ZrW2N3 (R32), on the lattice of TiW2N3 | DFT-PBEsol | electron-phonon resistivity at 300 K 21.9 uOhm cm
Ca2Ta2O7 (C2/m, No. 12) | DFT-PBEsol | lowest Γ-point phonon frequency excluding acoustic modes (imaginary reported as negative) 67.57 cm^-1 | mean κ_lat (T = 300 K) 4.559 W m-1 K-1 | average lattice thermal conductivity of the isotopically pure crystal at 300 K 4.566 W m-1 K-1
chalcopyrite ZnSiAs2, at a pressure of 2 GPa | MACE-MPA-0 (machine-learned potential) | V/N 21.8 Å³ per atom
Ti2FeIr2NiAl2 (P-4m2, No. 115) | DFT-PBEsol | lowest Γ-point phonon frequency excluding acoustic modes (imaginary reported as negative) 117.4 cm^-1
In3Ga3As2Sb4 (Pmm2, No. 25) | DFT-PBEsol | Voigt–Reuss–Hill shear modulus 25.72 GPa | polycrystalline Young's modulus (Hill) 65.99 GPa | Poisson's ratio ν_H in the Hill approximation 0.283 | theoretical Vickers hardness (H_v, empirical model) 3.884 GPa | polycrystalline longitudinal elastic wave velocity v_l 3.893 km/s | v_t (polycrystal) 2.142 km/s
PbAg2Se2 (I4/mmm) | DFT-PBEsol | absorption index k at 193 nm 2.004
K3GeSe3 (C2/m, No. 12), under biaxial strain of -3.6% in the (010) plane | PET-MAD-S 1.6+D3(BJ) (machine-learned potential) | E_strained − E_unstrained 13.17 meV per atom | average in-plane stress (σ_xx + σ_yy)/2 (tensile > 0) -1.998 GPa
LiScAlBiO6 (R3, No. 146), +1.5% uniaxial deformation along [1-100] | DFT-PBEsol | E_strained − E_unstrained 1.349 meV per atom | applied uniaxial stress (σ > 0 for tension) 2.611 GPa
Cd3ZnSTe3 (P3m1) | PET-OMat-S+D3(BJ) (machine-learned potential) | V/N 30.6 Å³ per atom
In4GaP4As (Imm2, No. 44) | DFT-r2SCAN | computed smallest valence-to-conduction band gap at the same k-point 0.878 eV
MgBi2O6 (P42/mnm) | PET-OMat-S+D3(BJ) (machine-learned potential) | lowest Γ-point phonon frequency excluding acoustic modes (imaginary reported as negative) -123.2 cm^-1
Bi2S2Se (Immm, No. 71) | DFT-PBEsol | directionally averaged hole effective mass (harmonic mean) 0.222 m_e | Voigt–Reuss–Hill shear modulus 13.02 GPa | polycrystalline Young's modulus (Hill) 35.25 GPa | Poisson's ratio ν_H in the Hill approximation 0.354 | polycrystalline longitudinal elastic wave velocity v_l 3.015 km/s
AuN2Te (P-1, No. 2) | optB88-vdW | Voigt–Reuss–Hill shear modulus 4.21 GPa | polycrystalline Young's modulus (Hill) 11.18 GPa | Poisson's ratio ν_H in the Hill approximation 0.327
Au2InBS4 (I-4) | DFT-r2SCAN | V/N 19.8 Å³ per atom
NbOI2 (C2, No. 5) | SevenNet-l3i5+D3(BJ) (machine-learned potential) | V/N 26.8 Å³ per atom
WVSe3Te (P3m1, No. 156) | r2SCAN+rVV10 | electronic density of states near the Fermi level (within about 0.4 eV) 0.233 states/eV per atom | spin polarization near E_F -14.08 % | maximum local spin moment 1.163 μ_B
CaSn2Se3 (Immm, No. 71), [001], [010] shear strain component = +0.75% | DFT-HSE06 (remark: doubtful: the cell may not be fully relaxed) | computed energy band gap 0.81 eV
MgCdSSe (P3m1, No. 156), at a pressure of 1.5 GPa | DFT-PBEsol | lowest Γ-point phonon frequency excluding acoustic modes (imaginary reported as negative) 44.13 cm^-1 | mean κ_lat (T = 300 K) 7.598 W m-1 K-1 | lattice contribution to the thermal conductivity normal to the c axis at 300 K 7.840 W m-1 K-1 | lattice contribution to the c-axis thermal conductivity at 300 K 7.115 W m-1 K-1 | average lattice thermal conductivity of the isotopically pure crystal at 300 K 7.810 W m-1 K-1
CdI2-type SiS2 (P-3m1, No. 164) | DD-r2SCANH | computed energy band gap 2.53 eV
AgIn2AsS2 (I-4m2, No. 119) | SevenNet-0 (machine-learned potential) | single-crystal elastic constant C44 12.31 GPa | Poisson's ratio ν_H in the Hill approximation 0.375 | polycrystalline longitudinal elastic wave velocity v_l 3.575 km/s | v_t (polycrystal) 1.598 km/s | Θ_D (elastic) 179.1 K
AlB3P2As2 (P3m1, No. 156), under biaxial strain of +1% in the (0001) plane | DFT-PBEsol | lowest Γ-point phonon frequency excluding acoustic modes (imaginary reported as negative) 66.04 cm^-1
Ba2SCl2 (P-3m1, No. 164) | DFT (LDA) (remark: without LO-TO splitting) | highest phonon wavenumber at q = 0 (without LO–TO splitting) 194 cm^-1
Cu3AlNi2 (P3m1), on the lattice of Ru3AlNi2 | DFT-PBEsol | total magnetic moment per atom 0.06 μ_B/atom
SrSc2Se4 (Fd-3m, No. 227) | DFT-PBEsol | CBM effective mass 0.60 m_e
CaZr2Pt3 (P4/mmm, No. 123) | SCAN | electronic density of states near the Fermi level (within about 0.2 eV) 0.607 states/eV per atom
HgZn3Se4 (P-43m, No. 215), same cell size and shape as HgZn3S4 | DFT-PBEsol | optical anisotropy Δn (n_e − n_o) 0.000 | lowest Γ-point phonon frequency excluding acoustic modes (imaginary reported as negative) -32.04 cm^-1
K2PtS2 (Cmc21), at 1 GPa | evGW0@r2SCAN | computed smallest valence-to-conduction band gap at the same k-point 3.491 eV
In4AlN2As3 (R3m, No. 160), same cell size and shape as Ga4AlN2As3 | SCAN+rVV10 | electronic density of states near the Fermi level (within about 0.2 eV) 0.105 states/eV per atom
MgIn2 (R32, No. 155) | vdW-DF-cx | V/N 24.2 Å³ per atom
ZrMoN (P4/nmm, No. 129), -0.5% uniaxial deformation along [110] | DFT-PBEsol | V/N 13.1 Å³ per atom
Sn2SeS3 (R-3m, No. 166) | DD-r2SCANH | computed energy band gap 1.92 eV
NaIn2GaI4 (P2/m, No. 10) | DFT-PBEsol | CBM effective mass 0.25 m_e